compound & system & method & remark & result \\
\hline
ferroelectric orthorhombic HfO2(210) on top of TiAl(101) & - & r2SCAN+rVV10 & this method missed its lab check & static relative permittivity of the film normal to the interface 19.6 \\
Bi in place of Si at the interface of WSi2(110) on Si(001) & 0.56×10¹⁴ per cm² & r2SCAN & the reference site may not be converged; an idealized interface; this method failed its lab check & impurity energy at the interface relative to the Si interior -0.85 eV; segregation energy E_seg from the WSi2 interior -3.71 eV \\
CuPd(110)/O-terminated PtCoO2(0001) (delafossite structure) stack & - & r2SCAN+rVV10 & - & work of interfacial separation per unit area 2.79 J m⁻²; adhesion work (no more than twice the surface energy of the metal) 2.79 J m⁻²; wetting angle 65 deg; equilibrium interface separation d_eq 1.96 Å \\
interface between crystalline MoW and ZrO2, interfacial oxygen 4.5 nm⁻² & - & r2SCAN & a learned potential made the glass & workfunction of the detached gate metal 5.218 eV; work of adhesion W_ad for rigid separation 2.751 J m⁻² \\
InGaO3(0001) contacted by YB2(10-10) & - & r2SCAN+rVV10 with HSE06 band edges & this method failed a lab check: a barrier's change between two metals on one substrate & n-SBH -0.43 eV; p-SBH 3.73 eV \\
P21/c La2Si2O7(011) on Pmc21 AlGaN2(100) [wurtzite (11-20)] & - & r2SCAN+rVV10 & - & interface separation energy 1.51 J m⁻²; minimum atom–atom distance between film and substrate 1.88 Å; interfacial dipole energy -3.26 eV \\
Ti5Si3/Si(001) interface, with Te segregation & - & r2SCAN with HSE06 band edges & this method failed its lab check & n-SBH 0.27 eV; p-SBH 0.85 eV \\
AgLaOS(001) on ZnGa2O4(100) & - & r2SCAN+rVV10 with HSE06 band edges & - & ΔE_v (film relative to the substrate) 2.43 eV; ΔE_c (film relative to the substrate) 0.41 eV \\
Cu(111)/Mo-terminated Mo3Si(001) (A15 structure) stack & - & r2SCAN+rVV10 & - & work of interfacial separation per unit area 3.25 J m⁻²; adhesion work (no more than twice the surface energy of the metal) 3.25 J m⁻²; wetting angle 41 deg; equilibrium interface separation d_eq 1.62 Å \\
In0.5Al0.5P on In0.5Ga0.5P(001) with Cl incorporated interstitially at the interface & 1.55 × 10¹⁴ atoms per square centimeter & HSE06 & - & solute energy within In0.5Al0.5P referenced to that within In0.5Ga0.5P -0.14 eV \\
InAlAs (In content 6.25%)/AlAsP (P content 43.75%) heterojunction grown on GaAs(001) & - & HSE06+SOC & - & ΔE_c (second layer relative to the first layer) -0.234 eV; ΔE_v (first layer relative to the second layer) 0.224 eV; calculated band gap of the first layer 1.923 eV; calculated band gap of the second layer 1.914 eV \\
interface between Pd3Rh and HfO2 & - & r2SCAN & a learned potential made the glass & workfunction of the detached gate metal 4.864 eV; work of adhesion W_ad for rigid separation 1.350 J m⁻² \\
Nd0.7Al0.3O1.5 in contact with 4H-SiC & - & r2SCAN with hybrid band edges & a learned potential made the glass; this method failed a lab check: barrier for electrons; 4f levels left out & electron tunneling barrier 0.657 eV \\
W(110)/WSi2(001) (molybdenum disilicide structure) stack & - & r2SCAN+rVV10 & - & work of interfacial separation per unit area 5.02 J m⁻²; adhesion work (no more than twice the surface energy of the metal) 5.02 J m⁻²; wetting angle 73 deg; equilibrium interface separation d_eq 2.02 Å \\
F-43m CuBr(100) on F-43m BeTe(100), fit 2 & - & HSE06 & not checked against measurements & ΔE_v (film relative to the substrate) -0.14 eV; ΔE_c (film relative to the substrate) -0.34 eV \\
1L MoS2 on a Ru(10-11) electrode & - & r2SCAN+rVV10 with HSE06 band edges & this method failed a lab check: a barrier's change between two contacts, against spectra & n-SBH 0.896 eV; p-SBH 1.182 eV \\